Crystal  Symmetry  Case  Method  Remark  Result
the gas-phase ion-pair formation e⁻ + ZrCl(NMe2)2 → ZrCl(NMe2)⁺ + NMe2⁻ + e⁻  -  -  B2GP-PLYP-D3(BJ)//ωB97X-D3(BJ)  not checked against measurements  thermochemical threshold Eth(0 K) 9.79 eV
water-induced splitting of the Si–N linkage of Si(NH₂)₂F-N(SiH₃)₂ (a molecular model of silicon nitride) in aqueous media  -  in neat water with 3 additional explicit waters, associative route  LC-ωPBE-D3(BJ)/SMD//B3LYP-D4  this method missed its lab check; in ωB97M-V/SMD it lies below a neighboring minimum, so is no barrier from that side  G(TS1) − G(separated reactants) for Si–O formation at 25 °C 47.8 kJ mol⁻¹; Gibbs free energy of TS5 (H transfer) relative to the separated reactants at 25 °C 13.8 kJ mol⁻¹; Gibbs energy of the seventh transition state relative to the separated reactants (Si-N breaks, 25 °C) 17.3 kJ/mol
TiCl4 adsorbed on fluorinated hexagonal La2O3(0001), with 15.0 F per nm²  -  coverage 0.83 per nm², intact  r2SCAN+rVV10  one of several forms of this termination; the surface is metastable, as it has a lower form  minimum Cl-La distance between adsorbate Cl and surface La 3.07 Å; minimum Ti-F distance between adsorbate Ti and surface F 2.10 Å; largest Ti-Cl bond length change upon adsorption 0.065 Å
gas-phase dissociative ionization e⁻ + IrCp(N2) → IrCp + N2⁺ + 2 e⁻  -  -  B2GP-PLYP-D3(BJ)//ωB97X-D3(BJ)  not checked against measurements  thermochemical threshold Eth(0 K) 17.20 eV
Σ43 (335)[1-10] symmetric tilt grain boundary in fcc Rh  -  -  RPBE  the same calculation in r2SCAN missed its lab check; a lower structure may exist; may depend on the cell's size  interfacial energy of the grain boundary 1.090 J/m²
electron-attachment-induced cleavage of vapor-phase SO₂Br into neutral SOBr and the atomic oxygen anion  -  -  PBE0-D3(BJ)//ωB97X-D3(BJ)  not checked against measurements  thermochemical threshold Eth(0 K) 2.34 eV
(11-24) twin boundary in WC-type MoP  -  -  DFT-PBEsol  not checked against measurements  work of separation, W_sep 3.64 J/m²
IrCp(CO)2 adsorbed on Ir(211)  -  -  rev-vdW-DF2  this method missed its lab check; a pose with a barely broken bond is lower; some starts fell apart, so it may be short-lived  Ead (negative = bound) -4.90 eV; E_form using solid Ir and CH₄, H₂O and H₂ gases as references 5.44 eV
N at the coincidence interface of Cu(111) with two sheets of graphene  -  most stable site, one solute atom per 0.66 nm², matched at 12:13 surface cells, rotated by 16.1°, graphene strained by -1.5% and -1.5%  r2SCAN+rVV10  an idealized interface, with no sites tried inside the graphene  minimum N-Cu distance from the solute 1.80 Å; Bader charge of the N solute -1.00 e; Hirshfeld magnetic moment of the nitrogen solute 0.00 μB; nitrogen solute atomic volume from Voronoi analysis 11.4 Å3
zinc-blende InP  F-43m  interstitial H, charge +1, C3v symmetry  RPBE at r2SCAN's lattice  further local modes may be missing  d(H–P) at the defect (64-atom host supercell, 1 k-point) 1.426 Å
CO adsorbate on a distorted, bare cubic TaN(100) slab  -  molecular adsorption, coverage 0.65 nm⁻²  rev-vdW-DF2  the thin slab distorts; the surface is metastable, as it has a lower form; at best metastable, as a reacted form is lower in r2SCAN+rVV10; a bond of the surface opens  minimum C-N distance between adsorbate C and surface N 1.20 Å
alpha-gallium nitride  -  defect pair of a germanium atom occupying a gallium lattice site and an interstitial hydrogen atom (Ge_Ga–Hᵢ), total magnetic moment 1 μB for q = +1 and 0 μB for q = 0, metastable configuration at q = 0  DFT-r2SCAN  one charge is never the lowest (negative U); the pair isn't bound at some charges; such values missed their lab check  E_rel (q = +1, from the q = 0 geometry) 0.78 eV; Huang–Rhys S of the final charge state +1 after a vertical transition at the geometry of charge state 0 21; effective vibrational energy ħΩ of the charge +1 state along the +1/0 configuration coordinate 33 meV; E_rel (q = 0, from the q = +1 geometry) 0.70 eV; Huang–Rhys S of the final charge state 0 after a vertical transition at the geometry of charge state +1 18; effective vibrational energy ħΩ of the charge 0 state along the +1/0 configuration coordinate 34 meV
dissociative attachment process e + SnH₃(NCO) → H + SnH₂(NCO)⁻ in the gas phase  -  -  CCSD(T)//ωB97X-D3(BJ)  not checked against measurements  thermochemical threshold Eth(0 K) 0.44 eV
gas-phase ion-pair formation e⁻ + PdH(acac) → PdH⁺ + acac⁻ + e⁻  -  acac: acetylacetonato  PBE0-D3(BJ)//ωB97X-D3(BJ)  not checked against measurements  thermochemical threshold Eth(0 K) 8.52 eV
α-quartz silica  -  boron atom occupying an oxygen lattice site (B_O), growth conditions chosen to minimise the dopant's formation energy, chemical potentials of -0.12 eV (B) and -4.53 eV (O) referenced to the elements  r2SCAN with HSE06 band edges  an unsure finite-size correction; not checked against measurements  energy of formation for net charge +3 with the electron chemical potential at the VBM -4.28 eV; energy of formation for net charge +2 with the electron chemical potential at the VBM -1.12 eV; energy of formation for net charge -3 with the electron chemical potential at the VBM 23.87 eV
one Ar atom on free-standing monolayer h-BN with a divacancy  -  -  r2SCAN+rVV10  bonds of the sheet break open  zero-point vibrational energy (ZPVE) correction at the penetration transition state, referenced to the free gas 0.041 eV